Simulation summary

AuAlTe2 (gold aluminum telluride) (P3m1, #156), -2.4% equibiaxial strain in (0001) | PBE | density of states within about 0.2 eV of the Fermi level 0.283 states/eV per atom | mean Fermi velocity 3.295 10⁵ m/s
rutile tantalum dioxide (P42/mnm, #136) | MS2 | density of states within about 0.2 eV of the Fermi level 0.389 states/eV per atom
intermetallic W2Mo (Fmmm, #69), uniaxially strained by +1.5% along [010] | PBEsol | density of states within about 0.2 eV of the Fermi level 0.504 states/eV per atom | mean Fermi velocity 7.592 10⁵ m/s | uniaxial stress, positive in tension 5.818 GPa
TaNbP2 (P-6m2), +2.25% biaxial strain in the (0001) plane | PBEsol+SOC (remark: doubtful) | density of states within about 0.2 eV of the Fermi level 0.222 states/eV per atom
Sc2Ag5Al (R-3m) | r2SCAN | density of states within about 0.2 eV of the Fermi level 0.567 states/eV per atom
Eu2GaAl3 (R-3m) | SCAN (remark: doubtful) | density of states within about 0.2 eV of the Fermi level 1.131 states/eV per atom | spin polarisation near the Fermi level 61.95 %
BrFePRb (Cc, #9), uniaxial strain ∥ [001]: +3%, transverse dimensions constant | LDA (remark: doubtful) | density of states within about 0.2 eV of the Fermi level 0.663 states/eV per atom
SeTeV (P-6m2, #187), -2.4% equibiaxial strain in (0001) | rev-vdW-DF2 | density of states within about 0.2 eV of the Fermi level 0.698 states/eV per atom | spin polarisation near the Fermi level -26.34 % | largest spin moment on one atom 0.799 μB | energy relative to the unstrained cell 8.591 meV/atom | mean in-plane stress, positive in tension -2.596 GPa
ThCr2B6 (thorium chromium boride) (Immm, #71) | MS2 | density of states within about 0.2 eV of the Fermi level 0.313 states/eV per atom
Cd3B2Si3C2 (P-6m2) | AM05 | density of states within about 0.2 eV of the Fermi level 0.245 states/eV per atom
ordered MoS0.25Se0.25Te1.5, 2D sheet, in-plane ε_xx = ε_yy = +3% | PBE | density of states within about 0.2 eV of the Fermi level 0.301 states/eV per atom
CoNiB (cobalt nickel boride) (Fmmm, #69), -3.6% equibiaxial strain in (100), other strain components zero | PBEsol | density of states within about 0.2 eV of the Fermi level 0.742 states/eV per atom | spin polarisation near the Fermi level -8.16 % | largest spin moment on one atom 0.395 μB | energy relative to the unstrained cell 53.53 meV/atom | mean in-plane stress, positive in tension -31.16 GPa
VWN2 (vanadium tungsten nitride) (Pmm2, #25) | PBE | density of states within about 0.2 eV of the Fermi level 0.477 states/eV per atom
iron(II) bromide, 2D sheet | r2SCAN | density of states within about 0.2 eV of the Fermi level 0.763 states/eV per atom | spin polarisation near the Fermi level -100 % | largest spin moment on one atom 3.566 μB
PdNiGe (P4/nmm) | PBEsol | density of states within about 0.2 eV of the Fermi level 0.178 states/eV per atom
intermetallic Ru3Co2Ni (Cmmm, #65) | PBE | density of states within about 0.2 eV of the Fermi level 1.224 states/eV per atom | spin polarisation near the Fermi level 1.60 % | largest spin moment on one atom 0.860 μB